First-principles data

- tetragonal Ba2Zn4AlSn3 [P-4m2]: DFT-r2SCAN formation energy per atom -0.43 eV per atom
- hexagonal Hf3NiRhPdAl3 [P-6]: DFT-r2SCAN formation energy per atom -0.80 eV per atom
- orthorhombic LaZn2GaGe [Imm2]: DFT-r2SCAN formation energy per atom -0.53 eV per atom
- monoclinic TaNbWMo3 [P2_1/m]: DFT-r2SCAN formation energy per atom -0.10 eV per atom